DFT results

## Hf3Zr4CN6 (space group P1), O_{N} (site 1 of 6), 1 of 12 replaced
HSE06 results
average DOS within approximately ±0.4 eV of the Fermi level: 0.246 states/eV per atom